Simulation summary

Crystal & Space group & Method & Maximum longitudinal piezoelectric coefficient e33* [C m⁻²] & Largest longitudinal piezoelectric charge coefficient [pC/N] & Maximum shear piezoelectric coefficient d [pC/N] & Hydrostatic piezoelectric strain coefficient (magnitude) [pC/N] & Largest longitudinal piezoelectric voltage constant [mV m/N] & Maximum piezoelectric coupling k² for the thickness mode [%] \\
\hline
Ag2HgSiS4 & Pmn21 & DFT-r2SCAN & 0.61 & 12.3 & 23.4 & 0.5 & 103 & 3.0 \\